DFT results

## CaAl2Ge2O8 [P-3]
PBEsol+D3 results
computed min. direct gap: 3.666 eV

## BaAsH [P2_1/m]
PBEsol0+SOC results
computed min. direct gap: 1.657 eV
G_H: 19.22 GPa
VRH-averaged elastic modulus E: 48.46 GPa
isotropic Poisson ratio (VRH): 0.260
longitudinal sound velocity v_l (polycrystalline): 3.569 km/s
transverse elastic wave velocity in the polycrystal: 2.031 km/s

## 2H-chromium disulfide [P6_3/mmc], +5.4% shear strain between [11-20] and [0001]
r2SCANh results
computed min. direct gap: 1.561 eV

## LiSb3O4Cl2 [Amm2], +3% biaxial strain in the (100) plane, other dimensions held
PBE0 results
computed min. direct gap: 4.079 eV
strain energy: 11.02 meV per atom
average in-plane normal stress (+ tensile, − compressive): 3.227 GPa

## Rb2PdF2Cl2 [Pmm2]
AM05 results
computed min. direct gap: 1.536 eV

## ordered Ba0.5Sr0.5CuSF [P4mm], +3.6% shear strain between [110] and [001]
DD-r2SCANH results
computed min. direct gap: 3.492 eV

## K2ZnGeCl6 [R3]
B3LYP results
computed min. direct gap: 5.253 eV

## NaCuAl2Se4 (sodium copper aluminum selenide) [I-4]
DFT (PBEsol) results
computed min. direct gap: 1.307 eV